Computed values

With LAK with a full core hole on r2SCAN geometries, we obtain for an O atom (neighbours Ga at 1.85 Å (which has 4 O), Zn at 1.94 Å (4 O), In at 2.15 Å (4 O); 2.47 Å from the defect) at an O vacancy (charge +2; the missing O was bonded to 1 In, 1 Ga and 1 Zn; nearest metals In at 2.3 Å, Zn at 2.4 Å, Ga at 2.8 Å, In at 3.1 Å and Ga at 3.4 Å) in low-density amorphous structure of InGaZnO<sub>4</sub> at 5.24 grams per cubic centimetre (broadening = 1 eV, energy calibrated to expt. ZnO peak) (remark: such values missed their lab check; a learned potential made the glass) an onset of the O K-edge absorption (where the cross-section reaches 0.25 Mb) of 531.45 eV, a centroid of the O K-edge absorption (over 528 to 548 eV) of 538.18 eV, a peak energy of the O K-edge absorption (1st of 4 peaks) of 532.8 eV, a peak energy of the O K-edge absorption (2nd of 4 peaks) of 534.4 eV, a peak energy of the O K-edge absorption (3rd of 4 peaks) of 537.0 eV and a peak energy of the O K-edge absorption (4th of 4 peaks) of 544.0 eV.